Computed values

## monoclinic Ga2O3, Os_Ga, charge +2, spin 3/2, on the Ga site with 6 O at a mean 2.00 Å, about Cs symmetry, nucleus: Ga with 6 O at 1.90 to 2.19 Å, 3.14 Å from the atom with the most spin, mean of 2 alike
HSE06 hybrid DFT results
remark: the isotropic part lacks core polarization
A_iso(⁶⁹Ga): 28.9 MHz
anisotropic part (A∥ − a_iso)/2 of the ⁶⁹Ga hyperfine interaction: 1.65 MHz

## [Fe(C3H2O4)2(H2O)2]²⁻ in aqueous solution, octahedral, quintet, ligand bound by 4 carboxyl O; ligand, in any protonation state: malonate
ωB97M-V/SMD//B3LYP-D4 with 12 explicit outer waters results
combined IAO charge of all outer-sphere H2O molecules: -0.40 e

## bixbyite In2O3 (Ia-3), N_O–Sn_In complex, charge +1, spin 1/2, on the In site with 6 O at a mean 2.18 Å, about C1 symmetry, nucleus: In with 5 O at 2.09 to 2.24 Å and 1 N at 2.51 Å, 2.51 Å from the atom with the most spin
HSE06 hybrid DFT results
remark: the isotropic part lacks core polarization
indium-115 isotropic HFC constant: -209 MHz
¹¹⁵In anisotropic HF coupling A_aniso (A∥ = A_iso + 2A_aniso): 12.8 MHz

## free-standing monolayer 1T-PtSe2 with one Pt vacancy and one adsorbed Ca atom, adsorbed from above, 47-atom sheet supercell
HSE06+rVV10 on r2SCAN+rVV10 geometries results
HOMO energy relative to the vacuum level on the atom's side: -5.77 eV
energy of the lowest unoccupied state referenced to the atom-side vacuum level: -4.87 eV